Sn3Si2Ge (Imm2) by LAK → harmonic average of the effective mass of holes over crystal directions 0.116 m₀
rhombohedral strontium titanium trioxide (R3c) by DFT-r2SCAN → ρ 5.098 g/cc, nearest-neighbor distance averaged over all atoms 2.057 angstrom, cell parameter a 5.529 angstrom, lattice constant c 13.54 angstrom, mean distance d_avg of the 6 nearest atoms from the Sr site 2.685 angstrom [experiment: SrTiO3 (isometric, Pm-3m): density 5.13 g/cm³ (single crystal)]
EuInAlGe2 (P3m1) by DFT-HSE06 → elastic stiffness c33 80.98 GPa, elastic stiffness c44 27.22 GPa, maximum atom-resolved spin moment 6.963 μB, Voigt-Reuss-Hill Poisson ratio ν_VRH 0.244, vL (polycrystal) 4.019 km s⁻¹, transverse sound velocity vt of the polycrystalline aggregate 2.338 km s⁻¹
orthorhombic Ag2 Al1 Ba1 S4 (I222) by vdW-DF-C09 → DOS within ~0.2 eV of EF 0.358 states/eV per atom